Calculated properties

monoclinic HfO2, As_O defect, charge +2, spin 1/2, on the O site with 3 Hf at a mean 2.08 Å, about C1 symmetry, nucleus: Hf with 6 O at 2.02 to 2.29 Å and 1 As at 2.83 Å, 2.83 Å from the atom with the most spin by PBEsol on HSE06 geometries (remark: this charge is never the stable one; the isotropic part lacks core polarization) → ¹⁷⁷Hf isotropic hyperfine parameter a_iso 59.9 MHz, axial part (A∥ − A_iso)/2 of the ¹⁷⁷Hf hyperfine tensor 9.43 MHz